## CdTe4Zn3 in Pmm2, neutral Zn monovacancy (VZn) (site 1 of 2), 32-atom cell, from the pure elements
SCAN+rVV10 results
remark: doubtful: it includes the strain energy of another functional's geometry
E_form: 2.28 eV

## hexagonal close-packed Ba, neutral interstitial He atom (He_i), 36-atom cell, from the pure elements
r2SCAN+D3(BJ) results
remark: doubtful: it includes the strain energy of another functional's geometry
E_form: 0.73 eV

## IrRhCuSi in F-43m, neutral Ir vacancy, 32-atom cell, from the pure elements
MACE-MPA-0 (machine-learned potential) results
E_form: 0.63 eV

## AlNb3Ru4 in P4/mmm, neutral Al-on-Nb antisite (AlNb) (14-fold site), 32-atom cell, from the pure elements
vdW-DF3-opt2 results
remark: doubtful: it includes the strain energy of another functional's geometry
E_form: -1.59 eV

## TiNb2As in P1, neutral Ti vacancy, 32-atom cell, from the pure elements
HSE06 results
remark: doubtful: it includes the strain energy of another functional's geometry
E_form: 3.01 eV

## C4Ge7Si in P3m1, neutral Ge monovacancy (VGe) (site 2 of 7), 36-atom cell, from the pure elements
r²SCAN results
E_form: -1.68 eV

## LaY2ScP4 in P2/m, neutral Sc vacancy, 32-atom cell, from the pure elements
MACE-MPA-0 (machine-learned potential) results
E_form: 5.47 eV

## Cd2Mg3O7Zn2 in Cm, neutral Mg monovacancy (VMg) (site 1 of 3), 42-atom cell, from the pure elements
BLYP results
remark: doubtful: it includes the strain energy of another functional's geometry
E_form: 8.51 eV

## BiCuSn in F-43m, neutral Cu monovacancy (VCu), 24-atom cell, from the pure elements
PBEsol results
remark: doubtful
E_form: -0.18 eV

## Ga6AlP4As3 in Imm2, neutral Ga vacancy (site 5 of 6), 28-atom cell, from the pure elements
HSE06 results
remark: doubtful: it includes the strain energy of another functional's geometry
E_form: 4.77 eV

## Al3Cu2Ir in P4/mmm, neutral Al-on-Ir antisite (AlIr), 24-atom cell, from the pure elements
PBEsol results
E_form: 2.38 eV

## BaRh2B2 in I4/mmm, neutral H interstitial, 25-atom cell, from the pure elements
optB88-vdW results
remark: doubtful: it includes the strain energy of another functional's geometry
E_form: -0.53 eV

## Al3PSb2 in P3m1, neutral Al monovacancy (VAl) (site 3 of 6), 36-atom cell, from the pure elements
PBEsol+D3(BJ) results
remark: doubtful: it includes the strain energy of another functional's geometry
E_form: 2.59 eV

## As4CdIn2Si in I-42m, neutral As monovacancy (VAs), 32-atom cell, from the pure elements
r²SCAN results
E_form: 2.88 eV

## AlSCl in P21/m, neutral Cl interstitial, 48-atom cell, from the pure elements
r2SCAN+D3(BJ)-ATM results
E_form: 1.48 eV

## Al2GaN2P in P3m1, neutral P self-interstitial (P_i), 24-atom cell, from the pure elements
optB86b-vdW results
remark: doubtful: it includes the strain energy of another functional's geometry
E_form: 3.82 eV

## Al2Hf3InNiRh2 in Cm, neutral Hf monovacancy (VHf) (site 2 of 2), 27-atom cell, from the pure elements
PET-OMat-S (machine-learned potential) results
E_form: 2.82 eV

## CaZr2Zn6 in P6/mmm, neutral Zr vacancy, 27-atom cell, from the pure elements
vdW-DF3-opt2 results
remark: doubtful: it includes the strain energy of another functional's geometry
E_form: 2.76 eV

## IrRhTa in P63/mmc, neutral Ir-on-Ta antisite (IrTa), 36-atom cell, from the pure elements
PET-OMat-S (machine-learned potential) results
E_form: 2.54 eV

## SeTa2, neutral Ta monovacancy (VTa) (14-fold site) in a sheet, 54-atom cell, Se-rich
mBEEF results
remark: doubtful: it includes the strain energy of another functional's geometry
E_form: 2.56 eV

## SrMoNiP2 in I-4m2, neutral Sr vacancy, 25-atom cell, from the pure elements
r²SCAN results
E_form: 2.85 eV

## PbCd5S6 in Pm, neutral S interstitial, 24-atom cell, from the pure elements
PBEsol results
E_form: 1.81 eV

## MgPtPdAg in Pmmm, neutral Pd-on-Mg antisite, 32-atom cell, from the pure elements
r²SCAN results
E_form: 1.83 eV

## S4Se4TaW3 in Imm2, neutral Se-on-S antisite (SeS) (next to 1 Ta and 2 W), 24-atom cell, from the pure elements
r²SCAN results
remark: doubtful: it includes the strain energy of another functional's geometry
E_form: 0.53 eV

## NbPd2Pt5 in I4/mmm, neutral Pt monovacancy (VPt) (next to 4 Nb and 8 Pt), 32-atom cell, from the pure elements
HSE06 results
remark: doubtful: it includes the strain energy of another functional's geometry
E_form: 1.38 eV

## InGa3Al2P6 in C2, neutral In interstitial, 36-atom cell, from the pure elements
LDA results
remark: doubtful: it includes the strain energy of another functional's geometry
E_form: 3.34 eV

## AlPd3Pt4 in I4/mmm, neutral Al-on-Pd antisite (AlPd) (next to 4 Pd and 8 Pt), 32-atom cell, from the pure elements
PET-OMat-S (machine-learned potential) results
E_form: -2.27 eV

## Al2Ti in Pmmn, neutral Ti monovacancy (VTi), 24-atom cell, Al-rich
MACE-MPA-0 (machine-learned potential) results
E_form: 1.55 eV

## MoNbSe8Ta2 in Imm2, neutral Se monovacancy (VSe) (site 4 of 4), 24-atom cell, from the pure elements
r²SCAN results
remark: doubtful: it includes the strain energy of another functional's geometry
E_form: 2.77 eV

## CuHf3Zn8 in Cm, neutral interstitial N atom (N_i), 36-atom cell, from the pure elements
optB88-vdW results
remark: doubtful: it includes the strain energy of another functional's geometry
E_form: -1.20 eV

## Pt3RhSi4Zr2 in P-4m2, neutral Rh monovacancy (VRh), 40-atom cell, from the pure elements
vdW-DF results
remark: doubtful: it includes the strain energy of another functional's geometry
E_form: 1.49 eV

## Al3GaSb4 in Cc, neutral Sb monovacancy (VSb) (site 4 of 4), 32-atom cell, from the pure elements
vdW-DF-cx results
remark: doubtful: it includes the strain energy of another functional's geometry
E_form: 3.10 eV